Cu3Ga2(SeO3)6 [P2_1/c], (001) slab, terminated by O (out of SeO), with half a layer of O, Se (out of SeO) and 2 O beneath by r²SCAN → surface energy 0.50 J/m2
Cu2CdSnSe0.417S3.583 [I-42m], randomly substituted solid solution by r²SCAN → energy of formation -0.52 eV/atom
zircon-type HfSiO4, complex formed by titanium substituting for hafnium and a missing hafnium atom (Ti_Hf–v_Hf) by HSE (remark: the host may rearrange around Ti_Hf–v_Hf(+1)) → transition level above valence band (+1/0) 0.94 eV, transition level below conduction band (+1/0) 6.30 eV
kotoite-type Mg3(BO3)2, beryllium substituting for boron (Be_B) by r²SCAN with HSE06 band edges → zero phonon line (electron capture at charge 0) 5.66 eV, relaxation energy (electron capture at charge 0) 1.51 eV, mean phonon energy (electron capture at charge 0) 80 meV, lower bound on the Huang Rhys factor (electron capture at charge 0) 18.9, classical barrier to nonradiative capture (electron capture at charge 0) 2.84 eV, emission peak if radiative (electron capture at charge 0) 4.15 eV
InAl3P4 [P-43m], aluminum interstitial (Al_i) by r²SCAN with HSE06 band edges (remark: further charges may be stable) → transition level above valence band (+3/+2) 1.26 eV, transition level below conduction band (+3/+2) 1.15 eV, transition level above valence band (+2/+1) 1.81 eV, transition level below conduction band (+2/+1) 0.60 eV, transition level above valence band (+1/0) 2.33 eV, transition level below conduction band (+1/0) 0.08 eV
tetragonal KHF2, strontium substituting for potassium (Sr_K), in the growth limit that most favours this defect by r²SCAN with HSE06 band edges → formation energy with Fermi level in mid gap 0.36 eV
Pd2AuBi [Fm-3m], (100) surface, ending in half a plane of Pd over AuBi by r²SCAN → work function 4.45 eV
AlVO4 [P-1], aluminum interstitial (Al_i), in the growth limit that most favours this defect by r²SCAN with HSE06 band edges → formation energy with Fermi level at valence band top (charge +3) -4.84 eV, formation energy with Fermi level at valence band top (charge +2) -3.09 eV, formation energy with Fermi level at valence band top (charge +1) 0.04 eV, formation energy with Fermi level at valence band top (charge 0) 3.54 eV